Calculated properties

GeO₂/Ge(001) stack, interstitial H (charge -1; 3.9 Å into the amorphous GeO2 from the interface; nearest its centre are H at 0.0 Å, H at 0.7 Å and O at 2.5 Å) in a stack by PBEsol on HSE06 geometries (remark: atoms' shifts narrowly missed their lab check; one small model of the interface; a bond of the stack has broken) → initial-state Ge 2p binding-energy shift caused by the defect (mean over 2 atoms 3.2 Å from the defect's centre) -0.04 eV, initial-state O 1s binding-energy shift caused by the defect (mean over 2 atoms 3.3 Å from the defect's centre) -0.08 eV, initial-state Ge 2p binding-energy shift caused by the defect (one atom 3.3 Å from the defect's centre) -0.06 eV, initial-state O 1s binding-energy shift caused by the defect (one atom 3.4 Å from the defect's centre, the lower in value of 2 sorts there) -0.06 eV, initial-state O 1s binding-energy shift caused by the defect (one atom 3.4 Å from the defect's centre, the higher in value of 2 sorts there) 0.00 eV, initial-state Ge 2p binding-energy shift caused by the defect (one atom 3.4 Å from the defect's centre) -0.12 eV
heteroepitaxial Si₀.₅Ge₀.₅ on Si(001) constrained to the substrate's in-plane lattice constant, Si vacancy (charge 0; 2.0 Å into the Si from the interface; nearest its centre are Si at 2.0 Å, Si at 2.1 Å and Si at 2.1 Å) in a stack by PBEsol on HSE06 geometries (remark: atoms' shifts narrowly missed their lab check; one small model of the interface) → initial-state Ge 2p binding-energy shift caused by the defect (one atom 3.9 Å from the defect's centre) -0.06 eV, initial-state Si 2p binding-energy shift caused by the defect (one atom 4.4 Å from the defect's centre) -0.01 eV
HfO₂/SiO₂ on Si₀.₇₅Ge₀.₂₅(001) pseudomorphically strained to Si, Si vacancy (charge -1; spin moment 1 μB; 7.3 Å into the Si0.75Ge0.25 from the Si0.75Ge0.25/SiO2 interface at the channel's upper face; nearest its centre are Ge at 2.0 Å, Ge at 2.0 Å and Si at 2.0 Å) in a stack by PBEsol on HSE06 geometries (remark: atoms' shifts narrowly missed their lab check; one small model of the interface; the alloy is an ordered stand-in) → initial-state Ge 2p binding-energy shift caused by the defect (one atom 2.0 Å from the defect's centre, the lower in value of 2 sorts there) -0.62 eV, initial-state Ge 2p binding-energy shift caused by the defect (one atom 2.0 Å from the defect's centre, the higher in value of 2 sorts there) -0.07 eV, initial-state Si 2p binding-energy shift caused by the defect (one atom 2.0 Å from the defect's centre) 0.24 eV, initial-state Si 2p binding-energy shift caused by the defect (one atom 2.2 Å from the defect's centre) -0.26 eV, initial-state Ge 2p binding-energy shift caused by the defect (one atom 3.5 Å from the defect's centre) -0.02 eV, initial-state Ge 2p binding-energy shift caused by the defect (one atom 3.6 Å from the defect's centre) -0.07 eV
unstrained Si₀.₂₅Ge₀.₇₅(001) with an overlayer of SiO₂, Ge dangling bond (backed by two Si and one Ge) with added F (charge 0; 0.6 Å into the Si0.25Ge0.75 from the interface; nearest its centre are F at 0.9 Å, Ge at 0.9 Å and Si at 2.7 Å) in a stack by PBEsol on HSE06 geometries (remark: atoms' shifts narrowly missed their lab check; one small model of the interface; the alloy is an ordered stand-in) → initial-state Ge 2p binding-energy shift caused by the defect (one atom 0.9 Å from the defect's centre) 0.35 eV, initial-state Si 2p binding-energy shift caused by the defect (mean over 2 atoms 2.7 Å from the defect's centre) -0.02 eV, initial-state O 1s binding-energy shift caused by the defect (mean over 2 atoms 2.9 Å from the defect's centre) -0.03 eV, initial-state Ge 2p binding-energy shift caused by the defect (one atom 3.0 Å from the defect's centre) 0.05 eV, initial-state O 1s binding-energy shift caused by the defect (one atom 3.3 Å from the defect's centre, the lower in value of 2 sorts there) -0.31 eV, initial-state O 1s binding-energy shift caused by the defect (one atom 3.3 Å from the defect's centre, the higher in value of 2 sorts there) -0.06 eV